Relaxed structures from a DFT study of the reaction SiH3Cl* → SiH2Cl* + H* on Si-terminated C54-TiSi2(111) precovered with 10.3 CH3 per nm²

They can include metastable forms and reference structures, such as a clean host or a free molecule. Learned potentials proposed many of the starting structures, and made any amorphous part.

A slab (C14H42Si48Ti24), relaxed in rev-vdW-DF2 with the first 30 atoms held:
128
Lattice="11.8869 0 0 -3.2621 11.4608 0 0 0 27.5" pbc="T T F"
Si 0.07 2.651 6
Si 6.014 2.651 6
Si 2.945 6.471 6
Si 8.889 6.471 6
Si -0.123 10.292 6
Si 5.82 10.292 6
Si 3.042 1.896 6.934
Si 8.986 1.896 6.934
Si -0.026 5.716 6.934
Si 5.917 5.716 6.934
Si 2.849 9.536 6.934
Si 8.792 9.536 6.934
Ti 5.072 0.384 7.256
Ti 11.016 0.384 7.256
Ti 2.004 4.204 7.256
Ti 7.947 4.204 7.256
Ti -1.065 8.024 7.256
Ti 4.879 8.024 7.256
Ti -0.968 3.448 8.19
Ti 4.975 3.448 8.19
Ti 1.907 7.269 8.19
Ti 7.85 7.269 8.19
Ti -1.162 11.089 8.19
Ti 4.782 11.089 8.19
Si 1.062 1.936 8.512
Si 7.005 1.936 8.512
Si 3.937 5.757 8.512
Si 9.88 5.757 8.512
Si 0.868 9.577 8.512
Si 6.812 9.577 8.512
Si 4.038 1.205 9.419
Si -2.177 8.832 9.434
Si 9.93 1.204 9.481
Si 0.965 5.038 9.469
Si 6.907 4.995 9.497
Si 3.761 8.84 9.451
Si 8.664 11.077 9.64
Si 2.916 3.432 9.662
Si 5.783 7.217 9.719
Si -0.161 7.253 9.708
Si 2.75 11.112 9.736
Si 8.906 3.418 9.771
Si -0.021 2.73 10.498
Si 5.652 10.238 10.485
Si -0.231 10.336 10.513
Si 8.726 6.499 10.636
Si 5.992 2.669 10.827
Si 2.78 6.518 10.758
Ti 2.021 1.159 10.963
Ti 4.837 4.95 11.04
Ti -1.079 5.016 11.138
Ti 7.696 8.812 11.133
Ti 1.759 8.874 11.112
Ti 8.019 1.051 11.368
Ti 10.944 0.416 11.804
Ti -1.228 8.057 11.838
Ti 4.713 8.084 11.836
Ti 4.865 0.355 11.878
Ti 1.917 4.229 11.855
Ti 7.957 4.264 11.896
Si -2.202 10.441 12.002
Si 3.881 2.634 12.156
Si 0.795 6.493 12.502
Si 6.624 6.36 12.571
Si 0.439 2.285 12.746
Si 3.525 10.265 12.72
Si 9.735 2.514 12.827
Si 5.969 10.228 12.925
Si 0.003 10.099 13.04
Si 9.495 5.954 13.274
H 8.188 8.314 13.291
Si 3.751 5.49 13.389
H 3.06 7.914 13.358
H -1.958 8.602 13.643
Si 7.298 1.804 13.658
C 9.108 7.827 13.68
H 5.847 3.942 13.766
H 4.62 0.718 13.878
C 4.213 1.769 13.875
H 1.868 4.19 13.86
H 7.569 4.367 13.906
C 3.771 7.302 13.946
H 4.764 7.813 13.922
C 1.103 3.392 14.129
C 6.805 3.579 14.15
H 3.226 1.625 14.337
C 0.755 6.881 14.412
C 6.627 6.648 14.533
H 4.848 2.33 14.565
H 0.325 3.956 14.647
H 2.195 9.295 14.585
C 2.955 10.083 14.579
H -0.217 7.302 14.684
H 1.502 7.622 14.704
C 9.955 2.431 14.772
H 6.665 7.709 14.795
H 8.943 7.799 14.767
C 6.486 10.167 14.795
H 1.633 2.753 14.852
H 7.51 9.771 14.856
H 0.909 5.98 15.025
H 5.723 6.238 14.982
H 7.468 6.155 15.03
H 3.478 7.422 14.996
C -0.343 10.254 14.953
H 2.471 10.97 14.989
H 9.848 1.387 15.079
H 10.953 2.737 15.09
C 9.921 5.517 15.115
H -1.374 10.629 15.067
H 6.782 3.655 15.249
H -1.13 4.823 15.225
C 3.789 4.752 15.19
H 9.242 3.035 15.338
H 3.611 3.677 15.274
H 3.757 9.786 15.27
H 6.491 11.153 15.27
H 5.82 9.515 15.383
C 7.32 1.183 15.486
H -0.276 9.279 15.458
H 0.335 10.947 15.469
H 9.051 5.038 15.59
H 7.77 0.211 15.688
H 4.712 4.978 15.742
H 2.969 5.265 15.723
H -1.733 6.413 15.706
H 6.277 1.163 15.841
H 7.833 1.941 16.09
